Computed values

crystal	space group	case	functional	remark	result
Nb₂Co₃Cu	Ama2	(010) surface plane, 8.2 Å film	r2SCAN	-	density of states within about 0.2 eV of the Fermi level 0.745 states/eV per atom; spin polarisation near the Fermi level -5.16 %; largest spin moment on one atom 1.998 μB
SrCa₃Cu₄	P3m1	(112̄0) surface plane, 8.3 Å film	PBEsol	doubtful	density of states within about 0.2 eV of the Fermi level 0.653 states/eV per atom